Calculated properties

Q: What does r²SCAN give for Ge1 Ni2 Zr1 (P6₃/mmc) (remark: the magnetic order is undecided)?
A: The net spin moment is 0.07 μB/atom.

Task: estimate the r2SCAN+rVV10 result for Ag1 Cd1 In1 Po3 (Cm).
Answer: net spin moment 0.00 μB/atom

Task: estimate the r2SCAN+rVV10 result for Au1 Rb1 Se1 (Cmcm).
Answer: shear modulus 8 GPa and elastic modulus (E) 21 GPa

Task: estimate the r²SCAN result for BiSbO4 (P-1).
Answer: ε_elec from r2SCAN 5.08

Task: estimate the r2SCAN+U result for Li2BaMnV2O8 (P-3) (remark: without scattering by spins).
Answer: r2SCAN+U phonon thermal conductivity in the a direction at 300 K from Boltzmann transport theory 3.28 W/(m K), b-axis κ_L at 300 K from the phonon BTE with r2SCAN+U 3.28 W/(m K), κ_ph ∥ c (300 K, BTE, r2SCAN with Hubbard U) 2.82 W/(m K), phonon thermal conductivity κ_ph in the direction where it is highest, from the Boltzmann equation with r2SCAN+U at 300 K 3.28 W/(m K) and directionally averaged isotopically pure lattice thermal conductivity κ_lat at 300 K from the Boltzmann transport equation with r²SCAN+U 3.15 W/(m K)

Task: estimate the r²SCAN result for F5 Li1 Tl4 (I4/m).
Answer: cell volume per atom 18.2 A^3/atom

Q: What does strained cells' stresses (r2SCAN) give for Ge1 Mg2 P4 Pb1 (I4̄)?
A: The longitudinal elastic constant supplied to AMSET is 102 GPa.

Task: estimate the HSE06, on the structure from r2SCAN, of the electrons alone, at long wavelengths result for Cd1 Np1 O4 (C2/m).
Answer: optical anisotropy Δn 0.440 and index of refraction (n) 2.363

Q: What does r²SCAN give for C1 S1 Sc2 (R3̄m)?
A: The calculated E_gap is 0.00 eV.

Task: estimate the r2SCAN+rVV10 result for Ag2 Hg1 Se2 (P2₁/c).
Answer: calculated E_gap 0.46 eV

Q: What does Boltzmann equation in r2SCAN give for Al4 Ba1 O7 (C2/c)?
A: The off-diagonal share of the lattice thermal conductivity at 300 K from r2SCAN Boltzmann transport is 7.91 %, the r2SCAN average phonon linewidth-to-frequency ratio at 300 K is 1.2 % and the average lattice thermal conductivity at 300 K (r2SCAN) is 7.04 W/(m K).

Q: What does Boltzmann equation in r2SCAN+U give for jimboite (manganese orthoborate) (remark: without scattering by spins)?
A: The lattice thermal conductivity anisotropy κ_max/κ_min at 300 K (r2SCAN+U, BTE) is 1.11, the r2SCAN+U BTE phonon thermal conductivity κ_ph in the direction of poorest heat conduction at 300 K is 3.98 W/(m K) and the average lattice thermal conductivity at 300 K (r2SCAN+U) is 4.21 W/(m K).

Q: What does r²SCAN give for ZnFeGaO4 (Imma)?
A: The formation energy per atom is -1.81 eV per atom.

Task: estimate the r2SCAN+rVV10, harmonic result for ordered InSb₀.₂₅As₀.₇₅ (P4̄3m).
Answer: ω_min at cell-doubling q-points (r2SCAN, negative if imaginary) 38 1/cm, r2SCAN frequency of the highest-lying Γ phonon before the LO-TO correction 207 1/cm, lowest optical phonon frequency ω_opt(Γ) in r2SCAN (< 0 if imaginary) 47 1/cm, phonon DOS centroid (r2SCAN) 138 1/cm, E_ZPE (r2SCAN) 25.7 meV atom⁻¹ and high-to-low edge ratio of the lowest-lying vibrational band gap at the r2SCAN level (1 if no gap opens) 1

Task: estimate the r2SCAN+rVV10 result for the (01-11) surface of Na7Cd2 (P-3m1).
Answer: E_surf 0.33 J/m^2

Task: estimate the HSE06 result for Ba2 In1 Sb1 Te5 (Pnma).
Answer: calculated E_g^dir 1.38 eV and calculated fundamental gap including spin–orbit effects 1.17 eV

Q: What does r2SCAN+U give for NaCaMnTiSi2O8F (P21/c)?
A: The cell volume per atom is 11.7 A^3/atom.

Task: estimate the r²SCAN result for Se1 Si3 Y4 (I4/mmm).
Answer: calculated density 4.36 g/cm^3, signed distance to the hull of all other phases (positive above) 185 meV atom⁻¹, E_coh 5.16 eV per atom and density of states at the Fermi level 0.61 per eV per atom

Task: estimate the r²SCAN result for Cr3 In1 S8 Zn2 (R3̄m).
Answer: calculated density 4.16 g/cm^3, signed distance to the hull of all other phases (positive above) 22 meV atom⁻¹ and E_coh 3.81 eV per atom

Q: What does Boltzmann equation in r2SCAN give for Cu2 Mg1 Si1 Te4 (I4̄2m)?
A: The κ_L anisotropy (max/min) at 300 K from the r²SCAN phonon BTE is 1.21, the lowest principal lattice thermal conductivity at 300 K from the phonon Boltzmann equation with r2SCAN force constants is 5.29 W/(m K), the r2SCAN average phonon linewidth-to-frequency ratio at 300 K is 1.2 % and the Tr(κ_L)/3 at 300 K from DFT (r2SCAN) and the Boltzmann transport equation is 6.04 W/(m K).

Q: What does r²SCAN give for Fe6 Ga6 Ho1 (Immm)?
A: The shear modulus is 72 GPa and the elastic modulus (E) is 183 GPa.

Task: estimate the r2SCAN+rVV10 result for Cs1 O2 Tb1 (P6₃/mmc).
Answer: formation energy per atom -2.98 eV per atom

Q: What does r2SCAN+rVV10 give for As2 In1 Te4 (R3̄m)?
A: The net spin moment is 0.00 μB/atom.

Task: estimate the r2SCAN+rVV10 result for ordered Cd₀.₂Zn₀.₈Te₀.₈S₀.₂ (Imm2).
Answer: cell volume per atom 27.4 A^3/atom